HfTi2VO6 (space group R3), neutral O vacancy, O-rich
functional: r2SCAN meta-GGA
energy of formation: 6.31 eV

Al₂RuCo (space group Fm3̄m, cubic), neutral Co vacancy (V_{Co}), Co-rich
functional: r2SCAN meta-GGA
energy of formation: 1.47 eV

FeGa₇BAs₉O₃₆ (space group P1, triclinic), neutral O vacancy (V_{O}), O-rich
functional: r2SCAN+U
energy of formation: 2.55 eV

Zn₃Ni₈MnN₃ (space group Pmmm, orthorhombic), neutral N vacancy (V_{N}), N-rich
functional: r2SCAN meta-GGA
energy of formation: 0.55 eV

SrHfAs₂O₈ (space group C2/m, monoclinic), neutral O vacancy (V_{O}), O-rich
functional: r2SCAN meta-GGA
energy of formation: 1.91 eV

AlSi₂S (space group R3̄m, rhombohedral), neutral S vacancy (V_{S}), S-rich
functional: HSE06 hybrid DFT
energy of formation: 4.30 eV

CrSi₁₁O₂₅ (space group P1, triclinic), neutral O vacancy (V_{O}), O-rich
functional: r2SCAN meta-GGA
energy of formation: 2.29 eV

MgSiB₂ (space group P4₂/mmc, tetragonal), neutral Si vacancy (V_{Si}), Si-rich
functional: r2SCAN meta-GGA
energy of formation: 2.22 eV